Computed values

finite-field PBEsol predicts that those unreacted O-H bonds that were held in place (4 per cell) around the step O-H* + SiH2I2 → O-SiH2I* + HI on amorphous SiO2 with 4.1 OH per nm² (1.5 nm² cell) (remark: not checked against measurements; one small patch, and a learned potential made the glass; each bond is taken as a local mode) has a ΣI_IR of their stretches (before the step, E ∥ surface normal) of 33 km/mol. finite-field PBEsol gives those unreacted N-H bonds that were held in place (23 per cell) around the step N-H* + SiH2I2 → N-SiH2I* + HI on β-phase Si3N4 (0001) surface with areal densities of 6.0 NH2/nm² and 6.0 NH/nm² (cell covering 1.5 square nanometres) (remark: not checked against measurements; the product may have lower forms; each bond is taken as a local mode) a total integrated IR intensity of their stretching bands after the step (out-of-plane polarization) of 207 km/mol.